DFT results

* cobalt monosilicide (P213, cubic), free-standing (100) nanofilm (thickness 1.1 nm), thickness: 20 atomic layers, both terminations: Co/Si, cut 0.87 Å above the next Co/Si layer, top-face adsorbate: Cl (ordered, 5.2 atoms/nm²), T: 300 K, current: in-plane <100> axis of higher conductance, projection: atomic spheres: r2SCAN (remark: magnetic here, unlike the bulk, perhaps spuriously; functionals differ widely on its moments) share of the ballistic conductance (layer 12 from the top, Co) 8.9 %, share of the ballistic conductance (layer 13 from the top, Co) 11.1 %, share of the ballistic conductance (layer 14 from the top, Si) 0.8 %, share of the ballistic conductance (layer 15 from the top, Si) 0.6 %, share of the ballistic conductance (layer 16 from the top, Co) 9.4 %, share of the ballistic conductance (layer 17 from the top, Co) 16.4 %
* otherwise H-covered InN(0001), reaction SiH3* + H* → SiH4(g) (recombinative desorption) at two neighbouring top atoms (In-SiH3 and In-H), H on three top atoms in four, 1.30 nm² cell: transition-state theory on HSE06-D3(BJ)//r2SCAN+rVV10 (remark: r2SCAN+rVV10 missed its lab check on barriers; its electronic state is in doubt) log10 of the rate constant of crossing the barrier in s⁻¹ (400 °C) 2.9, log10 of the rate constant of crossing the barrier in s⁻¹ (550 °C) 4.6, log10 of the rate constant of crossing the barrier in s⁻¹ (700 °C) 5.8
* IrO2 (P42/mnm), P migration by the interstitial mechanism, at the highest saddle for diffusion in three dimensions, P next to 3 O: r2SCAN vibrational energy ħω of P in the fixed host (lower of two modes across the path) 70 meV, vibrational energy ħω of P in the fixed host (higher of two modes across the path) 86 meV
* hydroxylated hexagonal La2O3(0001) (10.0 OH/nm²), surface O atom (bonded to 3 La, and to Al of the adsorbate; 0.7 Å below the adsorbate-free surface's top heavy atom) beside the adsorbed product of the step O-H* + AlMe2Cl → O-AlMeCl* + CH4, adsorption density 0.83 nm⁻²: r2SCAN ΔSCF on r2SCAN+rVV10 geometries (remark: its lab check passed, but had no case like this; one of several forms of this termination; the surface is metastable, as it has a lower form; the substrate's O line converged slowly; the product may have lower forms; a little less sure, as it converged slowly) core-level O 1s binding-energy shift (relative to the substrate's own line) 0.82 eV, final-state (screening) part of the O 1s shift (relative to the substrate's own line) 0.63 eV
* bare, distorted (100) surface of cubic TaN, surface Ta atom (bonded to 5 N, and to S of the adsorbate; 0.7 Å below the adsorbate-free surface's top heavy atom) beside intact adsorbed H2S, adsorption density 0.65 nm⁻²: PBEsol ΔSCF on r2SCAN+rVV10 geometries (remark: its lab check passed, but had no case like this; the thin slab distorts; the surface is metastable, as it has a lower form; the slab is probably too thin, so it may be 0.4 eV off; at best metastable, as a reacted form is lower) core-level Ta 4f7/2 binding-energy shift (relative to the substrate's own line) -0.16 eV
* CHNH* → CH* + NH* on Al-terminated Ni2Al3(10-11): rev-vdW-DF2 (remark: this method missed its lab check) activation barrier from the adsorbed reactant 1.41 eV
* (111) face of Cu2O with no preadsorbed species, etch step CF4(g) → CF3 (near the surface, with no covalent bond to it) + F (on 1 Cu), with the surface's Cu-Cu and Cu-Cu formed (CF4 breaking its C-F bond), supercell cross-section 1.24 nm²: r2SCAN+rVV10 (remark: not checked against measurements; the surface is metastable, as it has a lower form) activation barrier (from the adsorbed state) 1.60 eV, transition-state energy (relative to the separated reactants) 1.31 eV, reverse barrier 0.10 eV, overall barrier (largest rise from any state to a later one) 1.60 eV
* shorted capacitor with a tetragonal BaTiO3 (001) ferroelectric layer (P4mm) on SrRuO3(001) with SrO termination and under Pd(001), 17 cation layers ending in TiO2, cubic perovskite SrRuO3 and fcc Pd coherently strained to the film, ideal abrupt interfaces, single-domain, P ↓ spontaneously reversed from P ↑: r2SCAN+rVV10 (remark: not checked against measurements; a band edge is near the Fermi level in r2SCAN+rVV10, so carriers may spill into the film) out-of-plane zero-field polarization of the structure in the film's middle 30.9 μC/cm²
* short-circuited Mo(110)/ZrO2(001)/Mo(110) capacitor with a polar Pca2_1 film, 8 cation planes thick, bcc Mo strained to fit the film, abrupt single-domain model, polarization counted from cubic fluorite, with 1 O removed for each outermost cation at its top interface, polarized away from the top interface: LDA on r2SCAN+rVV10 geometries (remark: not checked against measurements; an energy is sensitive to the k-mesh; includes any change in the interface's reconstruction) energy change from the stoichiometric interface (relative to O2 at 0 K, uncorrected) 4.77 eV per O removed
* hydroxylated α-Al2O3(0001), with 15.3 bridging OH per nm², band of the symmetric C-H stretch of CH3 bonded to Al (2 modes per cell) at the reacting site after the step O-SiMe3* + AlMe3 → O-AlMe2* + SiMe4 (earlier: SiMe3(NMe2) binds at O-H and loses NMe2 as HNMe2), 1.4 nm² cell: PBEsol (remark: not checked against measurements; the product may have lower forms) infrared intensity (per cell, field normal to the surface) 2.7 km/mol
* the reaction Al(C2H5)3* → Al(C2H5)2* + C2H5* on Al/Ir-terminated IrAl(110) precovered with 2.9 CH2CHCH2 per nm², 1.02 nm² cell: optB88-vdW//rev-vdW-DF2 (remark: the same calculation in rev-vdW-DF2 missed its lab check on clean surfaces' barriers; the barrier may be too high, as the path starts above the reactants' lowest state; the layer rearranges into a higher form than its reference, and a lower one may exist; no saddle was found on the path) energy of the proposed path's top relative to the gas-phase reactant 0.11 eV
* bare 4H-SiC(11-20), recoil ejection of Si from the surface, primary knock-on atom Si, 0.23 Å deeper than the outermost atom, 3 Si–C bonds to the slab, directed along the normal toward vacuum, 1.07 nm² cell, 0 K: r2SCAN molecular dynamics (remark: not checked against measurements) outward kinetic energy left to the Si once it has escaped (estimated after a recoil of 14 eV) 0.67 eV, outward kinetic energy left to the Si once it has escaped (estimated after a recoil of 15.64 eV) 2.54 eV